Simulation summary

compound; symmetry; case; method; remark; result
Co6NiPd; Pm; Pm order with 67% unlike pairs; HSE06; doubtful: it includes the strain energy of another functional's geometry; ΔE relative to the Pmm2 configuration -1.886 meV per atom
Ca3LaSe4; Cmmm; -0.75% uniaxial strain along [010]; vdW-DF-cx; -; mean density of states in a window of roughly ±0.2 eV centred on E_F 0.281 states/eV per atom
SnPbSi4CGe5; R3; -; MACE-MPA-0 (machine-learned potential); -; volume per atom 22.0 Å^3/atom
ScPtAg2; P4/mmm; -; HSE06; -; incompressibility 115 GPa
InAl3N3As; Cm; on the lattice of InAl3N3P; AM05; -; calculated E_gap 0.00 eV
Sn2GeSi; R3m; -; r2SCAN; -; mean density of states in a window of roughly ±0.2 eV centred on E_F 0.081 states/eV per atom
C4H9N; P21/c; +2.25% shear strain between [100] and [010]; rVV10; doubtful: the cell may not be fully relaxed; m_e* 1.30 m_0
MoRu6Co; Cmm2; +0.8% uniaxial strain along [010]; r2SCAN; -; volume per atom 13.5 Å^3/atom
Sm2ZnSi; P4/mmm; -; HSE06; -; magnetic moment per atom 3.06 μB/atom
InGa5Te3Se3; Cm; -; r²SCAN+D3(BJ); -; m_e* 0.26 m_0
Li2SiTe3; P31m; -; HSE06; -; calculated E_gap 0.56 eV
TiCoSi; Pnma; -0.8% biaxial strain in the (001) plane; r2SCAN; -; "mean density of states in a window of roughly ±0.4 eV centred on E_F 0.711 states/eV per atom; strain energy 1.871 meV per atom; mean in-plane stress σ_∥ (positive = tensile) -2.606 GPa"